First-principles data

| Crystal | observed | Functional | B$_{0}$ [GPa] |
|---|---|---|---|
| chalcopyrite CuAlS$_{2}$ | bulk modulus = 99 GPa (chalcopyrite) | PET-OMat, Reuss's bound at 300 K, on a structure that the potential relaxed and DFT didn't | 80 |